Calculated properties

Ni4SiGe3 (space group Pm) by DFT (PBE) → formation energy from the elements -0.35 eV per atom
rock salt KF by DFT-LDA → calculated band gap 6.38 eV; vs observed: band gap = 10.7 eV (rocksalt)
MoTeO6 (space group #31), -2% isotropic strain within the (010) plane by DFT (PBE) → calculated band gap 0.00 eV
TiInN2 (space group C2/m) by LAK → near-Fermi-level density of states (DOS, window half-width ≈ 0.2 eV) 0.391 states/eV per atom
InSc2F9 (space group #65) by DFT (PBEsol) → GH 39.97 GPa, E_VRH 105.2 GPa, polycrystalline Poisson's ratio ν (Hill average) 0.316, speed of sound (longitudinal, polycrystalline) 6.915 km s⁻¹, S-wave velocity of the polycrystalline material 3.588 km s⁻¹
ordered Sn0.25Ge0.75Se (space group #6) by DFT-LDA → calculated Eg^dir 0.772 eV
ordered In0.25Ga0.75S (space group #156), -1% isotropic strain within the (0001) plane by r²SCAN+D3(BJ) → harmonic mean of the directional hole effective masses 0.485 m₀, strain-induced change in total energy 2.292 meV atom⁻¹, mean in-plane normal stress in the tension-positive convention -1.450 GPa
TiSeTe (space group R3m), on the lattice of MoSeTe by DFT (PBEsol) → calculated band gap 0.00 eV